Calculated properties

formula	case	method	remark	magnitude of the shear surface stress along the cell's 6.76 Å edge [N/m]
free-standing (-111) slab of monoclinic (P21/c) ZrO2 with 3 cation layers	with 4 adsorbed H2O per face in a 44 Å² surface unit cell	r2SCAN+rVV10	not checked against measurements	0.04